Calculated properties

monoclinic HfO2, substitutional indium impurity at the hafnium site paired with a substitutional indium impurity at the hafnium site, charge -1, spin 1/2, about C1 symmetry, nucleus: In with 7 O at 2.11 to 2.31 Å, part of the defect, 2.19 Å from the atom with the most spin, mean of 2 alike; r²SCAN on HSE06 geometries (remark: this charge is never the stable one; the isotropic part lacks core polarization); isotropic ¹¹⁵In hyperfine coupling a: -79.4 MHz; axial ¹¹⁵In hyperfine coupling b (A∥ = a + 2b): -1.32 MHz
bixbyite In2O3 (Ia-3, #206), substitutional nitrogen impurity at the oxygen site paired with a substitutional tin impurity at the indium site, charge +1, spin 1/2, on the In site with 6 O at a mean 2.18 Å, about C1 symmetry, nucleus: In with 5 O at 2.16 to 2.23 Å and 1 N at 2.17 Å, 2.17 Å from the atom with the most spin; hybrid DFT (HSE06) (remark: the isotropic part lacks core polarization); isotropic ¹¹⁵In hyperfine coupling a: -166 MHz; axial ¹¹⁵In hyperfine coupling b (A∥ = a + 2b): -0.92 MHz
InP, substitutional oxygen impurity at the phosphorus site paired with a substitutional sulfur impurity at the phosphorus site, charge +1, spin 1/2, about Cs symmetry, nucleus: In with 1 O at 2.31 Å and 3 P at 2.56 to 2.58 Å, 3.73 Å from the atom with the most spin; hybrid DFT (HSE06) (remark: this charge is never the stable one; the isotropic part lacks core polarization); isotropic ¹¹⁵In hyperfine coupling a: 405 MHz; axial ¹¹⁵In hyperfine coupling b (A∥ = a + 2b): 22.8 MHz
InGaZnO4 (P2/m, #10), substitutional tungsten impurity at the indium site paired with a vacant indium site, Ga and Zn ordered in rows, charge -1, spin 1/2, on the In site with 6 O at a mean 2.19 Å and the In site with 6 O at a mean 2.19 Å, about C1 symmetry, nucleus: In with 6 O at 2.09 to 2.25 Å, 3.27 Å from the atom with the most spin; r²SCAN on HSE06 geometries (remark: sensitive to the k-mesh; the isotropic part lacks core polarization); isotropic ¹¹⁵In hyperfine coupling a: 710 MHz; axial ¹¹⁵In hyperfine coupling b (A∥ = a + 2b): 7.50 MHz
GaN, substitutional indium impurity at the gallium site paired with a substitutional lithium impurity at the gallium site, charge 0, spin 1, about C1 symmetry, nucleus: In with 4 N at 2.09 to 2.12 Å, part of the defect, 3.81 Å from the atom with the most spin; r²SCAN on HSE06 geometries (remark: the isotropic part lacks core polarization); isotropic ¹¹⁵In hyperfine coupling a: -25.9 MHz; axial ¹¹⁵In hyperfine coupling b (A∥ = a + 2b): 2.66 MHz